Simulation summary

AlEt3 adsorbed on amorphous Si3N4 with 4.3 NH2 and 4.3 NH per nm², coverage 0.86 per nm², intact | r2SCAN+rVV10 (remark: one small patch, and a learned potential made the glass; the surface is metastable, as it has a lower form) | shortest Al_ads–N_surf bond distance: 2.01 angstrom | largest change in Al-C bond length on adsorption: 0.042 angstrom
AlMeCl2 adsorbed on TiN(111), with a full layer of NH in the places of the next N, coverage 1.08 per nm², intact | vdW-DF2 (remark: an idealized termination) | shortest Al_ads–N_surf bond distance: 1.98 angstrom